Formula, Space group, Functional, Formation energy [eV per atom]
Li2TiVO4, P2/m, r2SCAN+U, -2.65
Mg₂SnS₄, I4̄, r2SCAN+rVV10, -1.11
MgCu₂Si₂, I4/mmm, r²SCAN, -0.08
cerium orthotantalate (CeTaO₄), P2/c, GGA-PBE, -3.16
NiOsS₄, P2₁/c, r²SCAN, -0.45
Li4CuOF4, P4/nmm, r²SCAN, -2.64
Li3Ni4O8, C2, r2SCAN+U, -1.34
Rb3CdF5, P4/mmm, r²SCAN, -2.77